DFT results

DFT (r2SCAN) predicts that an O atom (bonded to 1 In and 2 Ga; 3.42 Å from the defect) at interstitial H (charge +1; as a hydroxyl; nearest metals Ga at 2.4 Å, In at 2.5 Å, Ga at 2.6 Å, In at 2.7 Å and Ga at 2.8 Å) in non-crystalline In-Ga oxide of metal composition In:Ga = 1:2 (remark: not checked against measurements; a learned potential made the glass; without the cell's charged background, about 0.2 eV higher per unit of positive charge; with the core hole its sign may differ) has an initial-state O 1s core-level binding energy shift relative to the O average in the defect-free film of -0.10 eV and a defect-induced initial-state shift in the O 1s binding energy of the same atom of 0.06 eV.
DFT (r2SCAN) predicts that an O atom (bonded to 1 In and 2 Ga; 2.67 Å from the defect) at an O vacancy holding one H (charge -1; as H on metal; the missing O was bonded to 1 In, 2 Ga and 1 Zn; nearest metals Ga at 1.6 Å, In at 1.8 Å, Ga at 2.1 Å, Zn at 2.6 Å and Zn at 3.6 Å) in amorphous phase of In-Ga-Zn-O with 1:2:1 cation stoichiometry (remark: not checked against measurements; a learned potential made the glass; metals trap two of the electrons, and in HSE06 such forms are almost never as stable as charge +1; without the cell's charged background, about 0.2 eV higher per unit of positive charge; with the core hole its sign may differ) has an initial-state O 1s core-level binding energy shift relative to the O average in the defect-free film of 0.15 eV and a defect-induced initial-state shift in the O 1s binding energy of the same atom of -0.17 eV.
DFT (r2SCAN) predicts that an O atom (bonded to 2 In and 1 Zn; 3.75 Å from the defect) at an O vacancy holding one H (charge +1; as H on metal; the missing O was bonded to 1 Ga and 3 Zn; nearest metals Ga at 1.7 Å, Zn at 2.0 Å, Zn at 2.3 Å, Zn at 2.6 Å and Ga at 3.8 Å) in amorphous InGaZnO4 of low density (4.75 g/cm³) (remark: not checked against measurements; a learned potential made the glass; without the cell's charged background, about 0.2 eV higher per unit of positive charge; with the core hole its sign may differ) has an initial-state O 1s core-level binding energy shift relative to the O average in the defect-free film of 0.22 eV and a defect-induced initial-state shift in the O 1s binding energy of the same atom of 0.16 eV.
DFT (r2SCAN) predicts that an O atom (bonded to 4 In; 3.45 Å from the defect) at an O vacancy (charge 0; the missing O was bonded to 1 In, 1 Ga and 2 Zn; nearest metals Zn at 1.5 Å, Ga at 1.7 Å, In at 1.9 Å, Zn at 2.6 Å and Zn at 3.6 Å) in amorphous phase of In-Ga-Zn-O with 2:1:2 cation stoichiometry (remark: not checked against measurements; a learned potential made the glass; with the core hole its sign may differ) has an initial-state O 1s core-level binding energy shift relative to the O average in the defect-free film of -0.06 eV and a defect-induced initial-state shift in the O 1s binding energy of the same atom of -0.08 eV.
DFT (r2SCAN) gives an O atom (bonded to 1 In, 1 Ga and 1 Zn; 3.11 Å from the defect) at an O vacancy holding one H (charge +1; as H on metal; the missing O was bonded to 2 In, 1 Ga and 1 Zn; nearest metals In at 1.8 Å, Zn at 2.2 Å, Ga at 2.2 Å, In at 2.5 Å and Zn at 3.4 Å) in amorphous phase of In-Ga-Zn-O with 1:3:6 cation stoichiometry (remark: not checked against measurements; a learned potential made the glass; includes a lasting rearrangement of the glass; without the cell's charged background, about 0.2 eV higher per unit of positive charge; with the core hole its sign may differ) an initial-state O 1s core-level binding energy shift relative to the O average in the defect-free film of -0.65 eV and a defect-induced initial-state shift in the O 1s binding energy of the same atom of 0.04 eV.
DFT (r2SCAN) gives an O atom (bonded to 3 Ga; 3.67 Å from the defect) at an O vacancy (charge +2; the missing O was bonded to 3 Ga; nearest metals Ga at 2.2 Å, Ga at 2.2 Å, Ga at 2.8 Å, Ga at 3.3 Å and Zn at 3.4 Å) in non-crystalline Ga-Zn oxide of metal composition Ga:Zn = 2:1 (remark: not checked against measurements; a learned potential made the glass; includes a lasting rearrangement of the glass; without the cell's charged background, about 0.2 eV higher per unit of positive charge; with the core hole its sign may differ) an initial-state O 1s core-level binding energy shift relative to the O average in the defect-free film of 0.28 eV and a defect-induced initial-state shift in the O 1s binding energy of the same atom of -0.29 eV.
DFT (r2SCAN) predicts that an O atom (bonded to 3 In; 3.15 Å from the defect) at an O vacancy holding two H (charge 0; as two H on metals; the missing O was bonded to 4 In; nearest metals In at 1.8 Å, In at 2.4 Å, In at 2.5 Å, In at 3.1 Å and In at 3.7 Å) in In2O3 (amorphous) (remark: not checked against measurements; a learned potential made the glass; with the core hole its sign may differ) has an initial-state O 1s core-level binding energy shift relative to the O average in the defect-free film of -0.31 eV and a defect-induced initial-state shift in the O 1s binding energy of the same atom of -0.09 eV.
DFT (r2SCAN) predicts that an O atom (bonded to 4 In; 3.21 Å from the defect) at interstitial H (charge +1; as a hydroxyl; nearest metals In at 2.6 Å, In at 2.6 Å, In at 2.7 Å, In at 3.2 Å and In at 3.5 Å) in amorphous In-Ga-Zn oxide (In:Ga:Zn = 4:1:1) (remark: not checked against measurements; a learned potential made the glass; the structure isn't a minimum in HSE06; without the cell's charged background, about 0.2 eV higher per unit of positive charge; with the core hole its sign may differ) has an initial-state O 1s core-level binding energy shift relative to the O average in the defect-free film of 0.67 eV and a defect-induced initial-state shift in the O 1s binding energy of the same atom of -0.05 eV.
DFT (r2SCAN) gives an O atom (bonded to 3 In and 1 Zn; 2.82 Å from the defect) at interstitial H (charge -1; as a hydroxyl; nearest metals Zn at 2.3 Å, Ga at 2.4 Å, In at 2.6 Å, In at 2.6 Å and In at 2.9 Å) in amorphous phase of In-Ga-Zn-O with 10:1:1 cation stoichiometry (remark: not checked against measurements; a learned potential made the glass; it may ionize in a larger cell; metals trap two of the electrons, and in HSE06 such forms are almost never as stable as charge +1; includes a lasting rearrangement of the glass; without the cell's charged background, about 0.2 eV higher per unit of positive charge; with the core hole its sign may differ) an initial-state O 1s core-level binding energy shift relative to the O average in the defect-free film of -0.41 eV and a defect-induced initial-state shift in the O 1s binding energy of the same atom of 0.16 eV.
DFT (r2SCAN) predicts that an O atom (bonded to 2 Ga and 2 Zn; 3.06 Å from the defect) at interstitial H (charge -1; as a hydroxyl; nearest metals Ga at 2.3 Å, Ga at 2.4 Å, Zn at 2.6 Å, Zn at 2.6 Å and Zn at 2.6 Å) in amorphous phase of In-Ga-Zn-O with 2:1:1 cation stoichiometry (remark: not checked against measurements; a learned potential made the glass; it may ionize in a larger cell; metals trap two of the electrons, and in HSE06 such forms are almost never as stable as charge +1; without the cell's charged background, about 0.2 eV higher per unit of positive charge; with the core hole its sign may differ) has an initial-state O 1s core-level binding energy shift relative to the O average in the defect-free film of 0.83 eV and a defect-induced initial-state shift in the O 1s binding energy of the same atom of -0.13 eV.
DFT (r2SCAN) gives an O atom (bonded to 1 In and 2 Zn; 2.80 Å from the defect) at an O vacancy holding one H (charge +1; as H on metal; the missing O was bonded to 2 In and 2 Zn; nearest metals Zn at 1.9 Å, In at 2.0 Å, In at 2.2 Å, Zn at 2.4 Å and Zn at 3.0 Å) in amorphous phase of In-Ga-Zn-O with 5:1:6 cation stoichiometry (remark: not checked against measurements; a learned potential made the glass; without the cell's charged background, about 0.2 eV higher per unit of positive charge; with the core hole its sign may differ) an initial-state O 1s core-level binding energy shift relative to the O average in the defect-free film of 0.34 eV and a defect-induced initial-state shift in the O 1s binding energy of the same atom of 0.10 eV.
DFT (r2SCAN) gives an O atom (bonded to 1 In and 3 Zn; 3.06 Å from the defect) at an O vacancy holding one H (charge -1; as H on metal; the missing O was bonded to 1 In and 3 Zn; nearest metals In at 1.4 Å, Zn at 1.8 Å, Zn at 2.1 Å, Zn at 2.7 Å and Zn at 3.3 Å) in amorphous In-Zn oxide (In:Zn = 1:3) (remark: not checked against measurements; a learned potential made the glass; it may ionize in a larger cell; metals trap two of the electrons, and in HSE06 such forms are almost never as stable as charge +1; without the cell's charged background, about 0.2 eV higher per unit of positive charge; with the core hole its sign may differ) an initial-state O 1s core-level binding energy shift relative to the O average in the defect-free film of 0.41 eV and a defect-induced initial-state shift in the O 1s binding energy of the same atom of -0.03 eV.
DFT (r2SCAN) predicts that an O atom (bonded to 1 In and 3 Zn; 3.51 Å from the defect) at interstitial H (charge -1; as a hydroxyl; nearest metals Zn at 2.4 Å, Zn at 2.4 Å, Zn at 2.5 Å, In at 2.7 Å and In at 3.0 Å) in non-crystalline In-Zn oxide of metal composition In:Zn = 1:1 (remark: not checked against measurements; a learned potential made the glass; it may ionize in a larger cell; metals trap two of the electrons, and in HSE06 such forms are almost never as stable as charge +1; without the cell's charged background, about 0.2 eV higher per unit of positive charge; with the core hole its sign may differ) has an initial-state O 1s core-level binding energy shift relative to the O average in the defect-free film of -0.44 eV and a defect-induced initial-state shift in the O 1s binding energy of the same atom of -0.03 eV.
DFT (r2SCAN) gives an O atom (neighbours Zn at 2.01 Å (which has 4 O), Zn at 2.03 Å (4 O), In at 2.14 Å (5 O), In at 2.22 Å (5 O)) in amorphous In-Ga-Zn oxide (In:Ga:Zn = 1:1:4) (defect-free, quenched sample 1) (remark: not checked against measurements; a learned potential made the glass) an initial-state O 1s core-level binding energy shift relative to the O average in the defect-free film of 0.45 eV.
DFT (r2SCAN) predicts that an O atom (bonded to 1 Ga and 3 Zn; 2.79 Å from the defect) at interstitial H (charge -1; as H on metal; nearest metals Ga at 1.6 Å, Ga at 2.4 Å, Zn at 2.4 Å, Ga at 2.8 Å and Zn at 2.9 Å) in amorphous phase of In-Ga-Zn-O with 1:3:2 cation stoichiometry (remark: not checked against measurements; a learned potential made the glass; usually not the lowest form at this charge; includes a lasting rearrangement of the glass; without the cell's charged background, about 0.2 eV higher per unit of positive charge; with the core hole its sign may differ) has an initial-state O 1s core-level binding energy shift relative to the O average in the defect-free film of -0.18 eV and a defect-induced initial-state shift in the O 1s binding energy of the same atom of 0.30 eV.
DFT (r2SCAN) predicts that an O atom (bonded to 1 In and 2 Ga; 3.00 Å from the defect) at interstitial H (charge -1; as H on metal; nearest metals In at 1.9 Å, In at 2.0 Å, Ga at 2.8 Å, Ga at 3.0 Å and In at 3.3 Å) in amorphous phase of In-Ga-Zn-O with 2:2:1 cation stoichiometry (remark: not checked against measurements; a learned potential made the glass; usually not the lowest form at this charge; without the cell's charged background, about 0.2 eV higher per unit of positive charge; with the core hole its sign may differ) has an initial-state O 1s core-level binding energy shift relative to the O average in the defect-free film of 0.05 eV and a defect-induced initial-state shift in the O 1s binding energy of the same atom of -0.09 eV.
DFT (r2SCAN) gives an O atom (bonded to 3 In and 1 Ga; 3.67 Å from the defect) at interstitial H (charge -1; as H on metal; nearest metals In at 1.9 Å, In at 2.3 Å, In at 2.7 Å, In at 3.2 Å and Ga at 3.4 Å) in non-crystalline In-Ga oxide of metal composition In:Ga = 1:1 (remark: not checked against measurements; a learned potential made the glass; usually not the lowest form at this charge; without the cell's charged background, about 0.2 eV higher per unit of positive charge; with the core hole its sign may differ) an initial-state O 1s core-level binding energy shift relative to the O average in the defect-free film of -0.02 eV and a defect-induced initial-state shift in the O 1s binding energy of the same atom of -0.06 eV.
DFT (r2SCAN) gives an O atom (bonded to 2 In and 1 Ga; 1.76 Å from the defect) at interstitial H (charge -1; as a hydroxyl; nearest metals In at 2.6 Å, In at 2.7 Å, In at 2.9 Å, In at 2.9 Å and Ga at 3.2 Å) in amorphous In-Ga-Zn oxide (In:Ga:Zn = 3:2:1) (remark: not checked against measurements; a learned potential made the glass; it may ionize in a larger cell; metals trap two of the electrons, and in HSE06 such forms are almost never as stable as charge +1; without the cell's charged background, about 0.2 eV higher per unit of positive charge; with the core hole its sign may differ) an initial-state O 1s core-level binding energy shift relative to the O average in the defect-free film of 0.56 eV and a defect-induced initial-state shift in the O 1s binding energy of the same atom of 0.02 eV.
DFT (r2SCAN) predicts that an O atom (neighbours Ga at 1.84 Å (which has 4 O), Ga at 1.84 Å (4 O), Zn at 2.21 Å (4 O); 2.7 Å from the defect) at an O vacancy holding one H (charge +1; as H on metal; the missing O was bonded to 1 In and 2 Ga; nearest metals Ga at 2.0 Å, In at 2.0 Å, Ga at 2.4 Å, Ga at 3.5 Å and Zn at 3.5 Å) in amorphous In-Ga-Zn oxide (In:Ga:Zn = 2:3:1) (remark: not checked against measurements; a learned potential made the glass; without the cell's charged background, about 0.2 eV higher per unit of positive charge; with the core hole its sign may differ) has an initial-state O 1s core-level binding energy shift relative to the O average in the defect-free film of -0.18 eV and a defect-induced initial-state shift in the O 1s binding energy of the same atom of 0.38 eV.
DFT (r2SCAN) gives an O atom (bonded to 2 Ga and 2 Zn; 2.92 Å from the defect) at an O vacancy holding one H (charge +1; as H on metal; the missing O was bonded to 1 Ga and 3 Zn; nearest metals Zn at 1.7 Å, Zn at 1.8 Å, Zn at 2.6 Å, Ga at 3.2 Å and Ga at 3.2 Å) in amorphous Ga-Zn oxide (Ga:Zn = 1:1) (remark: not checked against measurements; a learned potential made the glass; includes a lasting rearrangement of the glass; without the cell's charged background, about 0.2 eV higher per unit of positive charge; with the core hole its sign may differ) an initial-state O 1s core-level binding energy shift relative to the O average in the defect-free film of 0.73 eV and a defect-induced initial-state shift in the O 1s binding energy of the same atom of 0.58 eV.
DFT (r2SCAN) gives an O atom (bonded to 2 In and 2 Zn; 3.08 Å from the defect) at an O vacancy (charge 0; the missing O was bonded to 1 In, 1 Ga and 2 Zn; nearest metals Ga at 1.8 Å, Zn at 1.9 Å, Zn at 2.4 Å, In at 2.5 Å and In at 3.4 Å) in amorphous In-Ga-Zn oxide (In:Ga:Zn = 3:1:2) (remark: not checked against measurements; a learned potential made the glass; with the core hole its sign may differ) an initial-state O 1s core-level binding energy shift relative to the O average in the defect-free film of 0.32 eV and a defect-induced initial-state shift in the O 1s binding energy of the same atom of -0.16 eV.
DFT (r2SCAN) predicts that an O atom (bonded to 3 In and 1 Ga; 2.55 Å from the defect) at interstitial H (charge -1; as H on metal; nearest metals In at 1.8 Å, In at 2.2 Å, In at 2.5 Å, In at 3.0 Å and In at 3.2 Å) in non-crystalline In-Ga oxide of metal composition In:Ga = 2:1 (remark: not checked against measurements; a learned potential made the glass; usually not the lowest form at this charge; includes a lasting rearrangement of the glass; without the cell's charged background, about 0.2 eV higher per unit of positive charge; with the core hole its sign may differ) has an initial-state O 1s core-level binding energy shift relative to the O average in the defect-free film of 0.09 eV and a defect-induced initial-state shift in the O 1s binding energy of the same atom of 0.03 eV.